First-principles data

Compound, Space group, System, Functional, Remark, Result
anatase TiO2 co-doped with 1 Nd and 1 Ta on Ti sites per 8 formula units, -, "relaxed to zero stress, lowest-energy configuration sampled, SG P1, axes as in ideal anatase, a ≤ b", r²SCAN+rVV10, "not checked against measurements; the cell is polar, so this may be a frozen ferroelectric's response; includes local shifts around the defects", ionic polarisation using formal charges 6.0 μC/cm2
amorphous In-Ga-Zn oxide (In:Ga:Zn = 1:3:6), -, "O atom (bonded to 1 Ga and 3 Zn; 2.73 Å from the defect) at an O vacancy holding one H (charge -1; as H on metal; the missing O was bonded to 1 In, 2 Ga and 1 Zn; nearest metals Ga at 1.7 Å, Ga at 1.7 Å, Zn at 1.9 Å, In at 2.6 Å and Ga at 3.2 Å)", LAK on r²SCAN geometries, "such values missed their lab check; a learned potential made the glass; metals trap two of the electrons, and in HSE06 such forms are almost never as stable as charge +1", ¹⁷O C_Q -2.72 MHz
amorphous ternary oxide containing indium and zinc in a mole ratio of 1 to 1, -, "O atom (neighbours Zn at 2.01 Å (which has 4 O), Zn at 2.03 Å (4 O), Zn at 2.09 Å (4 O), In at 2.24 Å (5 O); 2.35 Å from the defect) at interstitial H (charge 0; as H on metal; nearest metals Zn at 1.8 Å, Zn at 1.8 Å, Zn at 2.9 Å, Zn at 3.1 Å and In at 3.6 Å)", HSE06 on r²SCAN geometries, a learned potential made the glass; this form is never the stable one in HSE06, s contribution to the local spin moment in the PAW sphere 0.008 electrons; p-projected spin density integrated over the atomic PAW sphere 0.204 electrons
"Br-substituted, OH-terminated amorphous InGaZnO4 (rearranged, 6.9 OH nm⁻² replaced)", -, 1.16 nm² surface cell, r²SCAN+rVV10, "a rebuilt layer, which a real surface needn't reach; from a provisional projection; one patch of a glass that a learned potential made", mean Br-Zn ICOHP (added Br bonded to 1 Ga and 1 Zn) -1.45 eV; mean Br-Zn bond order ICOBI (added Br bonded to 1 Ga and 1 Zn) 0.25; mean Br-Ga ICOHP (added Br bonded to 1 Ga and 1 Zn) -4.69 eV; mean Br-Ga bond order ICOBI (added Br bonded to 1 Ga and 1 Zn) 0.65
(101) face of low-cristobalite SiO2 carrying 4.9 Cl atoms per nm², -, "recoil ejection of O from the surface, outward normal impulse on the oxygen atom, bound to the surface via 2 silicon neighbors and recessed 1.87 Å from the highest atom, recoil energy 11.28 eV, one trajectory in a 1.63 nm² cell at 0 K", r²SCAN molecular dynamics, -, potential energy gain after 4.75 fs 1.93 eV; potential energy gain after 10.37 fs 5.64 eV; potential energy gain after 18.59 fs 8.46 eV; potential energy gain after 28.8 fs 9.07 eV; potential energy gain after 45.35 fs 9.75 eV; potential energy gain after 66.35 fs 9.98 eV
delta-AuSn, "P6_3/mmc, No. 194", cell and coordinates from the r²SCAN meta-GGA, PBEsol, -, Sharvin conductance per unit area through the (0001) plane 0.674 ×10¹⁵ S/m²; Sharvin conductance per unit area through the (10-10) plane 0.703 ×10¹⁵ S/m²; Sharvin conductance per unit area through the (11-20) plane 0.716 ×10¹⁵ S/m²; Sharvin conductance per unit area through the (10-11) plane 0.674 ×10¹⁵ S/m²
"thermal ALD of IrSi on Si-terminated IrSi(011) (axes b < a < c) from IrCp(CO)2, then SiHCl3, then H2", -, "doses: 10 Pa for 2 s then 100 Pa for 10 s then 100 Pa for 10 s, with 5 s purges", a mean-field microkinetic model on r²SCAN+rVV10//rev-vdW-DF2 (worse than guessing on published processes), "this model missed its lab check; growth from the precursor alone may be false; the precursor already loosens a ligand as it lands; the model has no sink for the precursor's carbon, so any that stays limits growth; some by-products' volatility is assumed; no growth of IrSi, with solid C favoured; that may be false, as this functional puts deposition too far uphill", net Ir gain per ALD cycle at a substrate temperature of 100 °C 0.00 atoms/nm²; net Si gain per ALD cycle at a substrate temperature of 100 °C 0.00 atoms/nm²
amorphous Si3N4 with 4.3×10¹⁴ cm⁻² NH2 and 4.3×10¹⁴ cm⁻² NH, -, "reaction N-H* + HfCl4 → N-HfCl3* + HCl at a full inhibitor layer of benzenethiol (bound by PhSH + NH2* → C6H5S* + NH3; 3.4 per nm²), less one molecule per cell,, 1.16 nm² supercell", HSE06-D3(BJ)//r²SCAN+rVV10, not checked against measurements; its edge-sharing tetrahedra may be unusually reactive; one patch of a glass that a learned potential made; the slab has a lower form, "ETS − E(separated reactants) -0.09 eV; ETS − EIS, with the adsorbed state as initial state (IS) 1.46 eV; change in transition-state energy on inhibition, inhibited minus uninhibited, most favourable site on each surface 1.41 eV; E(adsorbed products) − E(separated reactants) -0.63 eV; ΔEr for non-interacting reactants going to non-interacting products -0.19 eV"
metathesis reaction TaF5 + SiH2Cl2 → TaClF4 + SiH2ClF in the gas phase, -, -, transition-state theory with Eckart tunneling on CCSD(T)//ωB97X-D3(BJ), "not checked against measurements; its basis overbinds saddles with such heavy atoms, so the barrier is probably too low", log10 of the bimolecular rate constant in cm³/(molecule·s) at 100 °C (high-pressure limit) -19.7; log10 of the bimolecular rate constant in cm³/(molecule·s) at 200 °C (high-pressure limit) -18.6; log10 of the bimolecular rate constant in cm³/(molecule·s) at 300 °C (high-pressure limit) -17.9; log10 of the bimolecular rate constant in cm³/(molecule·s) at 400 °C (high-pressure limit) -17.4
gaseous MoO2, -, name: molybdenum dioxide, ωB97M-V without VV10//ωB97X-D3(BJ), not checked against measurements, orientationally averaged static electronic polarizability 7.73 Å^3
MoCl5 adsorbed on bare α-MoO3(010), -, "coverage 0.77 per nm², intact", RPBE-D3//r²SCAN+rVV10, "not checked against measurements; the gap nearly closes, so it's sensitive to the cell and method", "E_slab+ads − E_slab − E_ads,free -0.62 eV"
the reaction BO* → B* + O* on Mo(110), -, -, harmonic transition-state theory on r²SCAN+rVV10//rev-vdW-DF2, the same calculation in rev-vdW-DF2 missed its lab check on barriers, "log10 of the rate constant of the forward reaction in s⁻¹ at 200 °C 1.8; log10 of the rate constant of the forward reaction in s⁻¹ at 300 °C 3.7; log10 of the rate constant of the forward reaction in s⁻¹ at 400 °C 5.1; log10 of the reverse rate constant in s⁻¹ at 300 °C, per site at unit coverages 0.9"
clean Rh(111), -, "F atom (bonded to 3 Rh of the surface) of the adsorbed product of the step MoF6 → MoF5* + F*, adsorbed at a surface density of 1.01 × 10¹⁴ per cm²", PBEsol ΔSCF on r²SCAN+rVV10 geometries, not checked against measurements; the product may have lower forms, ΔBE(F 1s) vs. F bonded to Mo in MoF6(g) (adsorbate-free surface work function Φ added) -4.98 eV
ReF5 + F⁺ + 2e⁻ channel in the electron ionization of gas-phase ReF6, -, -, CCSD(T)//ωB97X-D3(BJ), not checked against measurements; some of this molecule's thresholds have a large triples correction, thermochemical reaction threshold ΔE(0 K) 21.20 eV
cleavage of CH3N(CH2)CHC(CH2)O* into CH3NCHC(CH2)O* and CH2* on δ-Ni2Si(100) terminated by Ni (axis convention b < a < c), -, -, optB88-vdW//rev-vdW-DF2, the same calculation in rev-vdW-DF2 missed its lab check, Ea from the adsorbed reactant 1.13 eV
electron-attachment-induced dissociation of gaseous TaF into F⁻ and a neutral tantalum atom, -, -, CCSD(T)//ωB97X-D3(BJ), "not checked against measurements; includes a large, rough spin-orbit shift; spin-contaminated; an atom's spin-orbit lowering may be too small", thermochemical reaction threshold ΔE(0 K) 2.66 eV